Computed values

formula & case & functional & remark & shortest bond length Pd-Pd [Å] & longest bond length Pd-Pd [Å] & bond length Pd-C (to the adsorbate) [Å] \\
\hline
clean Pd(111) & surface Pd atom (bonded to 9 Pd, and to C of the adsorbate; 0.1 Å above the adsorbate-free surface's top heavy atom; one of 2 alike) beside intact adsorbed Mo(CO)6, θ = 0.95 nm⁻² & r2SCAN+rVV10 & at best metastable, as a reacted form is lower & 2.71 & 2.92 & 2.01 \\